DFT results

According to HSE06 on r2SCAN+rVV10 geometries, monoclinic (P21/c) HfO2 with uncompensated vacancies on 1.56% of the O sites (stress-free, Hf32O63 cell) (remark: not checked against measurements) has a calculated E_g (counting any defect levels) of 2.7 eV.